| Crystal | Symmetry | System | Functional | Result |
|---|---|---|---|---|
| Li2MnCl4 | I-42m | spins 120° spiral | GGA-PBEsol | maximum atom-resolved spin moment 4.332 Bohr magnetons; E − E(FM start) -1.272 meV per Mn atom |
| TaNi4 | I4/m | - | MACE-MPA-0 (machine-learned potential) | B$_0$ 199 GPa |